DFT results

Crystal	Symmetry	Case	Method	Remark	Effective mass of electrons [m0]
Cu2InGaO4	P2/m	uniaxial strain ∥ [100]: -3%, transverse dimensions constant	revPBE+D3(BJ)	-	0.47
SnSi4C5	I-4m2	+5.4% shear strain between [100] and [001]	PBEsol+D3	-	0.29
AgLi3H8N4	I-4	+3% equibiaxial strain in (001), other strain components zero	revTPSS	-	0.51
magnesium sulphide	P3m1	-	PBE	-	0.26
spinel Sn3N4	Fd-3m	at 12 GPa	PBE	-	0.12
zinc metavanadate	C2	under biaxial strain of +0.8% in the (001) plane	r²SCAN	doubtful: this method may have relaxed the cell to another structure than the given one	4.08
TiSnS4	P-3m1	-	PBE+D3(BJ)	doubtful: the gap is so narrow that the bands may be inverted	0.66
CuTe2I	P21/c	[001]–[010] shear strain: +6.75%	r²SCAN	doubtful	0.79
WMo3S8	P-6m2	-	WC	-	0.58
BaSrHf2O6	Fm-3m	-	WC	-	0.45
BaAl2HfO6	Imm2	-	PBE	-	1.47
beta-NaFeO2-type zinc germanium nitride	-	under biaxial strain of +1% in the (001) plane	PBE	-	0.16
HgZn3S4	P3m1	under biaxial strain of +0.75% in the (0001) plane	mBJ	-	0.27
Li4MoCrO8	Amm2	-0.8% uniaxial strain along [010]	PBEsol	doubtful	5.33
Li2LuCl5	I4/m	-2.25% uniaxial strain along [110], other dimensions held	LDA	doubtful	1.02
SrBiO2I	Cmcm	-1.5% axial strain in the [100] direction	r²SCAN	-	0.54
Hf3Si3N8	Imm2	-	LDA	-	0.83
MoW3S8	Imm2	+1.6% biaxial strain in the (001) plane, other dimensions held	PBE+D3(BJ)	doubtful	0.61
Ge5Si11	Pm	under biaxial strain of +0.5% in the (001) plane	r²SCAN	-	0.27
Rb2KNbO8	I-42m	-	r²SCAN	-	2.64
ZrSi3O8	Fmm2	-1.5% biaxial strain in the (100) plane	GLLB-SC	-	0.83
Cd4Zn4Te7Se	P3m1	-	PBEsol	-	0.07
NaMgHI2	P2/m	-	PW91	-	0.48
In4GaP5	Imm2	-1.5% axial strain in the [001] direction	PBEsol	-	0.06